Calculations on cubic double perovskite ScPb2TaO6 with SevenNet-0 (machine-learned potential) yield an atomic volume of 13.8 Å³ per atom.
Calculations on Ge4 O8 Si1 W1 (space group No. 10) with PBEsol yield an atomic volume of 12.9 Å³ per atom.